Simulation summary

At the LAK on r2SCAN geometries level, an O atom (bonded to 3 Ga; 2.63 Å from the defect) at interstitial H (charge -1; as H on metal; nearest metals Ga at 1.6 Å, Ga at 2.3 Å, Ga at 3.0 Å, Ga at 3.1 Å and Ga at 3.2 Å) in non-crystalline Ga2O3 (remark: such values missed their lab check; a learned potential made the glass; usually not the lowest form at this charge) shows a quadrupole coupling C_Q of ¹⁷O of -3.23 MHz. According to HSE06, Ce_{Al} in GaAl3P4 (P-43m, No. 215) (ordered phase of the alloy) (remark: less sure for a partly filled d or f shell; a charge may not be stable; not checked against measurements) has a transition level above valence band (+1/0) of 0.06 eV and a transition level below conduction band (+1/0) of 2.25 eV. According to r2SCAN, interstitially incorporated Ni in amorphous GeO2 (charge -1 e, most stable site in each amorphous cell, cell-averaged) (remark: this method missed its lab check; a learned potential made the glass; charge or spin leaves the guest in some cells) has a distance from Ni to its nearest atom of 1.94 Å. At the r2SCAN level, F-43m AlP containing 3.8×10²⁰ cm⁻³ of O_P defects (1.56% of P sites) (periodic doping, neutral charge state, lattice vectors held at pristine r2SCAN values, 3m symmetry at the dopant) (remark: not checked against measurements) shows a mean nearest-neighbor distance of O of 2.225 Å, a shortest nearest-neighbor distance of O of 1.908 Å, a longest nearest-neighbor distance of O of 3.177 Å, a displacement of O from the lattice site of 0.66 Å, a magnetic moment per dopant of 1 μB and a mean nearest-neighbor distance of the replaced atom in the undoped host of 2.372 Å.